| Crystal | Symmetry | Case | Functional | Remark | ΔE<sub>B</sub>(Hf 4f) w.r.t. perfect bulk (initial-state approx., 1 atom, 3.8 Å from defect center) [eV] | ΔE<sub>B</sub>(Hf 4f) w.r.t. perfect bulk (initial-state approx., 1 atom, 4.5 Å from defect center) [eV] |
|---|---|---|---|---|---|---|
| monoclinic HfO2 | P21/c | Si on Hf's site next to Sr on Hf's site, charge -2 | DFT (r2SCAN) | such values missed their lab check, which had only other elements | -0.85 | -0.37 |